{"compound": "Sn₂Au₂NiIn", "space_group": "Immm", "method": "GGA-PBE", "volume [A^3/atom]": 20}
{"compound": "wurtzite silicon carbide", "method": "GGA-PBE", "remark": "doubtful: it includes the strain energy of another functional's geometry", "total-energy difference E − E_P3m1 [meV per atom]": 2.45}
{"compound": "MgZnGe2O6", "space_group": "Cm", "method": "GGA-PBEsol", "electron effective mass m* [m₀]": 0.23}
{"compound": "VMo₂Ta₃C₆", "space_group": "Pm", "method": "GGA-PBE", "lattice parameter along the a axis [Å]": 5.415, "b [Å]": 3.107, "unit cell dimension c [Å]": 7.586, "calculated density [g/cm^3]": 11.16, "mean nearest-neighbor separation [Å]": 2.150, "lattice parameter β (conventional cell) [°]": 90.14}